formula & functional & remark & log₁₀ of the upper-bound high-pressure-limit rate coefficient in s⁻¹ at 200 °C & log₁₀ of the upper-bound high-pressure-limit rate coefficient in s⁻¹ at 300 °C & log₁₀ of the upper-bound high-pressure-limit rate coefficient in s⁻¹ at 400 °C \\
\hline
the gas-phase reaction TeMe(vinyl) → TeMe + vinyl & a collision-limit estimate on CCSD(T)//PBE0-D3(BJ) & not checked against measurements; spin-orbit coupling is treated only roughly & -10.2 & -5.2 & -1.7 \\
the gas-phase reaction HfMe → Hf + Me & a collision-limit estimate on ωB97M(2)//PBE0-D3(BJ) & not checked against measurements; spin-orbit coupling is treated only roughly & -14.1 & -9.0 & -5.3 \\